formula; symmetry; case; functional; remark; result
SrLiSF; P4/nmm; -; HSE06; -; electron effective mass 0.53 m0
BaCd₂AgZn; I4mm; -; HSE06; without LO-TO splitting; highest optical phonon frequency at Γ 128 cm⁻¹
NaMg₂AlS₄; I-42m; -; r²SCAN+D3(BJ); -; "lowest ω_opt(Γ) (< 0 if imaginary) 115.6 cm⁻¹; ε_∞ (isotropic average) 3.761; isotropically averaged refractive index n(λ → ∞) 1.939; birefringence Δn (n_e − n_o) 0.014"
Mo₂Mn₃Si; R-3m; in the Nb₂Mn₃Si lattice; PBEsol+DMFT; -; "largest lasting magnetic moment of any d shell in the paramagnetic regime 1.584 Bohr magnetons; largest instantaneous d-shell moment m_inst 2.484 Bohr magnetons"
Pb₄GeS₄Se; R3m; -; HSE06; -; computed E_g 0.85 eV
Ba₂AlNbO₆; Fm-3m; -; r2SCAN; -; "lowest ω_opt(Γ) (< 0 if imaginary) 139.5 cm⁻¹; ε_∞ (isotropic average) 4.530; isotropically averaged refractive index n(λ → ∞) 2.128; birefringence Δn (n_e − n_o) 0.000"
Na₄AgF₄Br; Cm; -; r2SCAN; doubtful; hole conductivity effective mass (directional harmonic mean) 2.393 m0
LiInS₂; I4/mcm; -; PBEsol; -; hole conductivity effective mass (directional harmonic mean) 0.689 m0
InAl₂P₃; Imm2; +2.4% (001) biaxial strain; PBEsol; -; atomic volume 22.4 Å³ per atom
Rh₃Cu₆InSn₂; C2/m; -; GAM; -; mean density of states in a window of roughly ±0.4 eV centred on E_F 0.412 states/eV per atom
ZnBiBr; Cmcm; in the ZnBiI lattice; HSE06+D3(BJ); -; lowest ω_opt(Γ) (< 0 if imaginary) 18.55 cm⁻¹
KIrS₂; P3m1; -; PBEsol; doubtful; "ε_∞ (isotropic average) 8.875; isotropically averaged refractive index n(λ → ∞) 2.979"
ordered Ga₀.₆Al₀.₄As₀.₈Sb₀.₂; Imm2; -; PET-OMat-S (machine-learned potential); -; lowest ω_opt(Γ) (< 0 if imaginary) 52.51 cm⁻¹
TaGa₂Al₃; P-4m2; -; SevenNet-0 (machine-learned potential); without LO-TO splitting; highest optical phonon frequency at Γ 304 cm⁻¹
ZrTiSnSe₆; P3m1; +1% [0001] uniaxial strain; HSE06+D3; -; atomic volume 25.2 Å³ per atom
CsRb2Au3Bi2; R-3m; -; PBEsol+D3; -; electron effective mass 0.31 m0
ordered Ba₀.₅Ca₀.₅LiP; P-3m1; -; PBEsol; -; atomic volume 21.3 Å³ per atom
Zn₆SeSTe₄; I222; -1.6% (010) biaxial strain; r²SCAN+rVV10; -; "E_strain 4.489 meV per atom; mean in-plane stress (negative in compression) -1.976 GPa"
CsLaSeTe; R3m; -; r2SCAN; -; "lowest ω_opt(Γ) (< 0 if imaginary) 50.97 cm⁻¹; ε_∞ (isotropic average) 5.168; isotropically averaged refractive index n(λ → ∞) 2.273; birefringence Δn (n_e − n_o) -0.253"
Sc₂NbZn; P4/mmm; -; PBEsol+DMFT; -; "largest lasting magnetic moment of any d shell in the paramagnetic regime 0.112 Bohr magnetons; largest instantaneous d-shell moment m_inst 1.802 Bohr magnetons; ratio of the quasiparticle effective mass to the band mass 1.051"
HgMg2S2Se; R3m; -; HSE06; -; highest zone-center phonon frequency of the computed cell 340.9 cm⁻¹
Ga₆N₄PAs; P3m1; -; PBEsol; -; atomic volume 14.3 Å³ per atom
ZnPbHgSnS₄; Pmm2; -; r2SCAN; -; formation energy from the elements -0.42 eV/atom
ordered Ba₀.₂Ca₀.₈O; C2/m; -; PET-OMAD-S (machine-learned potential); -; "lowest ω_opt(Γ) (< 0 if imaginary) 82.33 cm⁻¹; average lattice thermal conductivity at 300 K 2.223 W/m-K; average κ_L at 300 K (isotopically pure) 2.229 W/m-K"
cubic ZrC; -; biaxially strained by +3% in the (110) plane, cell otherwise fixed; MS2; -; "mean density of states in a window of roughly ±0.2 eV centred on E_F 0.145 states/eV per atom; E_strain 38.57 meV per atom; mean in-plane stress (negative in compression) 15.11 GPa"
Cs₂Na₂OIBr; I4mm; -; r2SCAN; without LO-TO splitting; highest optical phonon frequency at Γ 298 cm⁻¹
ordered Sn₀.₅Ge₀.₅TiO₃; Pm; -; rVV10; -; atomic volume 14.5 Å³ per atom
KBr₂; C2/m; biaxially strained by +4.5% in the (100) plane, cell otherwise fixed; HSE06; without LO-TO splitting; highest optical phonon frequency at Γ 193 cm⁻¹
RbAuS₂; P4/mbm; -; PBEsol; -; "lowest ω_opt(Γ) (< 0 if imaginary) 29.05 cm⁻¹; ε_∞ (isotropic average) 6.302; average lattice thermal conductivity at 300 K 3.321 W/m-K; κ_L perpendicular to c at 300 K 0.831 W/m-K; lattice thermal conductivity parallel to c (300 K) 8.301 W/m-K; average κ_L at 300 K (isotopically pure) 3.359 W/m-K"
ordered Sr₁.₇₅Ca₀.₂₅As; R3m; -; r2SCAN; without LO-TO splitting; highest optical phonon frequency at Γ 183 cm⁻¹
CuAl₂; Cmcm; in the RhAl₂ lattice; r2SCAN; -; "average distance from each atom to its closest neighbor 2.642 angstrom; mean distance d_avg of the 12 nearest atoms from the Cu site 2.703 angstrom"
ordered Mg₀.₅Cd₀.₅S; Pmmn; -; PBEsol; -; atomic volume 18.6 Å³ per atom